Calculated properties

a mean-field microkinetic model on RPBE//rev-vdW-DF2 (worse than guessing on published processes) run on thermal ALD of Mo on Mo(111) from MoCp(CO)2(NO), then CH3OH, doses: 10 Pa for 2 s then 100 Pa for 10 s, with 5 s purges (remark: this model missed its lab check; the precursor already loosens a ligand as it lands; the model has no sink for the precursor's carbon, so any that stays limits growth; no growth of Mo, with solid Mo2C favoured; that may be false, as this functional puts deposition too far uphill) finished: net growth per cycle (GPC) of Mo at 400 °C = 0.00 atoms/nm²